| Formula | Case | Method | Remark | F 1s XPS chemical shift from F in the 1.66 Å F–S bond of gas-phase SF4 (work function of the adsorbate-free surface added) [eV] |
|---|---|---|---|---|
| bare Ru(0001) | F atom (bonded to S, and to Ru of the surface; one of 2 alike) of intact adsorbed SF4, coverage 0.99 per nm² | PBEsol ΔSCF on r2SCAN+rVV10 geometries | not checked against measurements; at best metastable, as a reacted form is lower | -3.77 |